Simulation summary

When nitrogen substituting for oxygen in amorphous InGaZnO$_4$ with a low density of 5.24 g/cm³ (E$_F$ = E$_{CBM}$, μ referenced to ½N$_2$ and ½O$_2$) is calculated with HSE06 (remark: a learned potential made the glass; not checked against measurements, and a related check on crystals missed; a single hole may be bound too weakly), the standard deviation of the formation energy over sites, charge state 0 is 0.16 eV.